Calculated properties

Q: What does a mean-field microkinetic model on rev-vdW-DF2 (worse than guessing on published processes) give for thermal ALD of Ru on Ru(0001) from RuH2(PF3)4, then O3 (doses: 10 Pa for 2 s then 100 Pa for 10 s, with 5 s purges) (remark: this model missed its lab check; unlimited, CVD-like growth from an endless supply of gas, with solid RuO2 favoured)?
A: The net Ru deposition per ALD cycle at 100 °C is 0.31 atoms/nm².